Calculated properties

crystal & case & method & remark & energy of reaction with all species adsorbed separately [eV] \\
\hline
H2* → 2 H* on CO-precovered Ir(111) (5.8 CO/nm²) & A = 1.03 nm² & r²SCAN+rVV10//rev-vdW-DF2 & not checked against measurements & -0.96 \\